Simulation summary

When CsGa(SeO3)2 [R-3m] (temperature: 300) is calculated with Boltzmann equation in PET-MAD, on a structure that the potential relaxed and DFT didn't, the wave-like tunneling fraction of κL at 300 K from the Boltzmann transport equation with a machine learning potential is 8 %, the τ_4ph⁻¹/τ_tot⁻¹ for heat-carrying phonons at T = 300 K (machine-learned potential, Boltzmann equation) is 12 % and the phonon mean-free-path at a normalised accumulated thermal conductivity of 0.5 at 300 K (Peierls–Boltzmann equation, ML interatomic potential) is 9.7 nm.

When KAgO [I4/mmm] (temperature: 300) is calculated with Boltzmann equation in PET-MAD, on a structure that the potential relaxed and DFT didn't, the wave-like tunneling fraction of κL at 300 K from the Boltzmann transport equation with a machine learning potential is 6 %, the τ_4ph⁻¹/τ_tot⁻¹ for heat-carrying phonons at T = 300 K (machine-learned potential, Boltzmann equation) is 9 % and the phonon mean-free-path at a normalised accumulated thermal conductivity of 0.5 at 300 K (Peierls–Boltzmann equation, ML interatomic potential) is 22.4 nm.